| Crystal | Space group | Theory | ΔEf [eV per atom] |
|---|---|---|---|
| Li2AlB5O10 | P2_1/c | r2SCAN | -2.7 |
| La6SiP4 | Cmcm | r2SCAN+rVV10 | -1.5 |
| Nb6Mo | C2/m | r2SCAN | 0.0 |
| Li2PaTiS4 | P2/m | r2SCAN | -1.7 |